First-principles data

* W2ReS5Se, 2D sheet: PBE (remark: doubtful) workfunction 3.76 eV
* SnGeIn<sub>4</sub>Te<sub>8</sub>, sheet: PBEsol workfunction 5.09 eV
* ReSTe, sheet: LDA (remark: doubtful) workfunction 4.00 eV
* VMoO<sub>5</sub>, sheet, uniaxial ΔL/L<sub>0</sub> = +1% along the in-plane direction orthogonal to a shortest lattice vector: PBEsol workfunction 5.47 eV